Calculated properties

## B2 CoAl (Pm-3m)
rev-vdW-DF2 results
computed bandgap energy: 0.00 eV
observed: band gap 0 eV (metallic, no gap)

## ordered ZnSe0.5Te0.5 (Pmn2_1), Pm ordering, 50% unlike pairs
Stillinger-Weber (force field) results
V/N: 25.6 Å³/atom

## RbVBr3 (P6_3/mmc)
r²SCAN results
remark: doubtful
orientationally averaged effective hole mass (harmonic average): 3.445 m_0

## CuAlNBr (I2_12_12_1)
PET-MAD-S 1.6 (machine-learned potential) results
remark: without LO-TO splitting
highest optical phonon frequency at Γ: 832 cm⁻¹

## Ir2PtNiSi4 (Pm), +4.5% axial strain along [001] at fixed cross-section
GGA-PBE results
mean nearest-neighbor separation: 2.424 Å
distance from platinum to the closest atom in its first coordination shell: 2.449 Å
maximum first-shell Pt–neighbour separation r_max: 3.105 Å

## Hf3Si4N7 (Immm)
GGA-PBE results
V/N: 9.9 Å³/atom

## VNbCN (P3m1)
r²SCAN results
density of states within about 0.2 eV of the Fermi energy: 0.506 states/eV per atom
average band velocity magnitude at EF: 3.544 10⁵ m/s

## ordered InTe0.5Se0.5 (R3m), under 8 GPa pressure
r2SCAN+rVV10 results
V/N: 27.3 Å³/atom